{"formula": "Pnma NiGe(011) on P3121 Se(10-10)", "xc": "r²SCAN+rVV10", "remark": "this method failed a lab check: work of separation", "interface separation energy [J/m²]": 1.13}